Q: What does LDA give for Cs3TlGa2O6 (C2/m, monoclinic) (remark: doubtful: it includes the strain energy of another functional's geometry)?
A: The enthalpy of mixing ΔH_mix from the R-3m end members CsTlO2 and CsGaO2 is 14.21 meV atom⁻¹.